| crystal | case | functional | highest occupied orbital energy (1.4 Å apart) [eV] | highest occupied orbital energy (1.5 Å apart) [eV] | highest occupied orbital energy (1.6 Å apart) [eV] | highest occupied orbital energy (1.8 Å apart) [eV] | highest occupied orbital energy (2 Å apart) [eV] | highest occupied orbital energy (2.2 Å apart) [eV] |
|---|---|---|---|---|---|---|---|---|
| pair of neutral Sr and Mo atoms in vacuum | lowest-energy electronic state found | scalar-relativistic r2SCAN | -4.05 | -3.77 | -3.56 | -3.33 | -3.06 | -3.36 |